r2SCAN with HSE06 band edges gives Zn at the Cu position (Zn_Cu) in Cu₂MoO₄ (space group Fddd) (remark: further charges may be stable) an E_ZPL (hole capture, initial charge -1) of 1.52 eV, an E_rel (h⁺ capture at q = -1) of 0.41 eV, an average phonon energy for hole capture in charge state -1 of 39 meV, a classical NMP hole-capture barrier (initial charge state -1) of 0.75 eV, a free-to-bound emission peak (radiative hole capture, initial q = -1) of 1.11 eV and an emission FWHM at 300 K for hole capture in charge state -1 of 0.37 eV.
r2SCAN with HSE06 band edges predicts that Al on Zn's site in Zn2TaN3 (space group Cmc21) (in equilibrium with the phases into which the crystal would decompose) has a midgap formation energy of 0.03 eV.